First-principles data

zircon (ZrSiO4), point defect Mg_{Zr}, best-case growth conditions for incorporation, μ_Mg = -5.19 eV and μ_Zr = -9.29 eV with the elemental standard states as zero by r2SCAN with HSE06 band edges (remark: not checked against measurements) -> E_form at the VBM (q = 0) 5.00 eV, E_form at the VBM (q = -2) 7.13 eV, defect formation energy at mid-gap 0.68 eV
Au_Ta substitutional defect in amorphous Ta50C25N25, average over sites by RPBE on r2SCAN geometries (remark: not checked against measurements; a learned potential made the glass; some hops don't start from their lowest state; only 2 sites gave a value; sites were chosen for an easy hop of the host's atom) -> hopping barrier to a neighbouring vacant Ta site 0.07 eV